Calculated properties

[WOF3(OH)2]2− in water, octahedral structure, 2S + 1 = 2 by B3LYP-D4/C-PCM with no outer waters → shortest bonded W–F distance 2.026 Å, max. W-F bond distance 2.058 Å, bond distance between tungsten and the oxo oxygen 1.753 Å, r(W-OH) 1.998 Å